Calculated properties

Compound, Symmetry, Method, Density of states at the Fermi energy [per eV per atom]
Ta7Nb5, Cmmm, r2SCAN, 1.33
orthorhombic AgGeTe₂, "Pmn2₁, No. 31", r²SCAN+rVV10, 0.47
monoclinic V₂RhGe, "P2₁/m, No. 11", r2SCAN, 0.72
tetragonal La₂VAgN, "P4/mmm, No. 123", r2SCAN, 0.48
tetragonal Sc₂HfAg, "P4/mmm, No. 123", r2SCAN, 0.96
orthorhombic Sc₃ZrBi₄, "Cmmm, No. 65", r²SCAN+rVV10, 0.36
tetragonal Ba₂Cu₃ZnGe₄, "P4̄m2, No. 115", r2SCAN, 0.40
monoclinic MgPd₆Sb₂, "C2/m, No. 12", r2SCAN, 0.39
Pd2AgAl8, C2/m, r2SCAN, 0.20
tetragonal SrMgZnIn₂, "I4̄m2, No. 119", r2SCAN, 0.44
orthorhombic ThHf₂N₄, "Cmcm, No. 63", r2SCAN, 0.016
LaCoAl, Pbcm, r2SCAN, 0.59
cubic Ba₂BiPtO₆, "Fm3̄m, No. 225", r2SCAN, 0.55
tetragonal MnCo₅Al₄, "P4/mmm, No. 123", r2SCAN, 0.26
cubic AgPd₂S₄, "Fd3̄m, No. 227", r2SCAN, 0.69
rhombohedral BaSr₂CaIn₄, "R3̄m, No. 166", r2SCAN, 0.50
orthorhombic La₃Au₄In₄, "Immm, No. 71", r2SCAN, 0.66
tetragonal La₂RhIn₆Sn₂, "P4/mmm, No. 123", r2SCAN, 0.38
Ti6MnFe, I4/mmm, r2SCAN, 0.73
cubic Ti₅Re₂₄, "I4̄3m, No. 217", r2SCAN, 0.87
orthorhombic La₂Pt₆ZnP, "Pmmn, No. 59", r2SCAN, 0.53
tetragonal ordered Mg₀.₅Zn₀.₅Ga₃, "P4/mmm, No. 123", r2SCAN, 0.27
orthorhombic Ir₂Al₅, "Cccm, No. 66", r2SCAN, 0.22
tetragonal Sc₂RuIn₂, "I4/mmm, No. 139", r2SCAN, 0.43
LiAcPt2Si2, P-3m1, r2SCAN, 0.35
cubic MgFeRhIr, "F4̄3m, No. 216", r2SCAN, 0.36
hexagonal CaPdAs, "P6̄m2, No. 187", r2SCAN, 0.42
orthorhombic La₂PdAs, "Cmcm, No. 63", r²SCAN+rVV10, 0.67
Pd8Se, P-62m, r2SCAN, 1.11
rhombohedral Ni₃Be₂Si₂, "R3m, No. 160", r2SCAN, 0.32
hexagonal Nd₂RhSi₃, "P6/mmm, No. 191", r2SCAN, 0.39
tetragonal Y₃Pd₁₂Cu, "P4/mmm, No. 123", r2SCAN, 0.71